At the r2SCAN on HSE06 geometries level, a S–Na defect pair (S_O–Naᵢ) in α-quartz SiO₂ [P3₂21] (charge 0, spin 1/2, about C1 symmetry, nucleus: Na with 5 O at 2.17 to 2.59 Å and 1 S at 2.69 Å, part of the defect, 2.85 Å from the atom with the most spin) (remark: the isotropic part lacks core polarization) shows an a_iso(²³Na) of 5.05 MHz and a ²³Na dipolar hyperfine coupling T (A∥ = a_iso + 2T) of 0.37 MHz.